- chalcopyrite CuBSe2, -4.5% biaxial strain in the (100) plane: HISS+SOC V/N 16.0 Å³/atom
- MoPtAl2 (space group No. 123), -3% biaxial strain in the (001) plane: HSEsol+SOC V/N 13.9 Å³/atom